Calculated properties

At the r²SCAN ΔSCF on r²SCAN+rVV10 geometries level, a surface Si atom (bonded to 4 N; 0.6 Å below the adsorbate-free surface's top heavy atom) beside intact adsorbed aniline on clean (101̄0) surface of β-Si₃N₄ (coverage 0.76 × 10¹⁴ cm⁻²) (remark: its lab check passed, but had no case like this; at best metastable, as a reacted form is lower; a bond of the surface opens) shows a Si 2p3/2 binding energy (referenced to the vacuum level of the adsorbate-free surface, calibrated to one measured line) of 108.40 eV, an E_B(Si 2p3/2) − E_B(substrate Si 2p3/2) of 1.01 eV, an initial-state term of ΔE_B(Si 2p3/2) relative to the substrate line of 1.12 eV and a core-hole screening contribution to the Si 2p3/2 BE shift relative to the substrate signal of -0.11 eV.